Computed values

Ru (#194), defect pair of silicon and off-center fluorine, each replacing one ruthenium atom,, cell with 96 lattice sites, actual separation 3.64 Å, nominal site separation 4.27 Å, 3 bridging host atoms, F 3-fold coordinated to Ru
functional: DFT (r2SCAN)
d_min(F-Ru): 2.15 Å
F off-site displacement: 0.68 Å